Within rev-vdW-DF2, bismuth-site iridium (site 2 of 2) in rhombohedral BaBiO3 (substituted fraction x = 1/8) is found to have a total spin magnetic moment of the cell of 2 Bohr magnetons and a maximum site-projected spin moment of 1.145 Bohr magnetons.
Within SOGGA, a neutral P vacancy (next to 2 Al and 2 In) in In2GaAl3P6 (C2) (36-atom cell) (remark: doubtful: the moment doesn't fit the electron count, so bands are partly filled on this k-mesh) is found to have a total spin magnetic moment of the cell of 0.831 Bohr magnetons and a maximum site-projected spin moment of 0.053 Bohr magnetons.
Within r2SCAN meta-GGA, Nb substituting for Al in rhombohedral LaAlO3 (R-3c) (1 in 8) is found to have a total spin magnetic moment of the cell of 2 Bohr magnetons.
Within r2SCAN+D3(BJ)-ATM, neutral phosphorus on the indium site (site 3 of 3) in In3Ga4P5As2 (Cm) (42 atoms/cell) is found to have a total spin magnetic moment of the cell of 0.000 Bohr magnetons and a maximum site-projected spin moment of 0.000 Bohr magnetons.